{"formula": "LiBiF4", "sg": "I41/a", "xc": "r2SCAN", "ρ_calc [g cm⁻³]": 6.23, "formation energy ΔEcp relative to the most competing phases [meV/atom]": -1, "cohesion energy [eV atom⁻¹]": 4.03}